Calculated properties

crystal; case; functional; minimum Ag–Al separation [Å]; minimum Ag–Ni separation [Å]; extra boundary-normal displacement of the grains compared with the clean boundary (positive = expansion) [Å]
CsCl-type NiAl bicrystal with Ag-for-Al substitution at its Σ5 (310)[001] symmetric tilt boundary; 1.29 solute atoms/nm²; r2SCAN meta-GGA; 2.45; 2.60; 0.02